Simulation summary

crystal & symmetry & case & functional & remark & result \\
\hline
AsCd$_{2}$Cl & R3m & (11$\bar{2}$0) facet, d$_{slab}$ = 4.4 Å & PBEsol & - & computed smallest direct gap 2.189 eV \\
GeSi$_{5}$ & P3m1 & - & PET-OMAD-S (machine-learned potential) & - & energy of formation 0.01 eV per atom \\
Si$_{2}$Sr & P4$_{3}$32 & (001) facet, d$_{slab}$ = 8.2 Å & PET-MAD-S 1.6+D3(BJ) (machine-learned potential) & - & surface energy 0.99 J/m² \\
Ti2N2S & Cmc21 & - & PBEsol & - & mean electron mass 0.97 electron masses \\
AgMg$_{2}$Pd & Cmmm & with +1.2% equibiaxial strain applied parallel to (110) & PW91 & - & density of states within about 0.4 eV of the Fermi level 0.346 states/eV per atom \\
CdO$_{4}$Zn$_{3}$ & Pm$\bar{3}$m & - & r²SCAN & doubtful: the cell and its end members may not have kept one structure & energy of mixing from CdO and ZnO in the Fm-3m structure 100.5 meV/atom \\
AsGa$_{2}$N & P3m1 & germanium substitutional on arsenic (site 1 of 2), doped with 12.5% germanium & PBE & - & computed gap between filled and empty levels 0.000 eV \\
GeSb$_{2}$Se$_{2}$Te$_{2}$ & R3m & two-dimensional (2D) nanosheet, 1-layer & PBE+D2 & doubtful & ionization potential 5.69 eV \\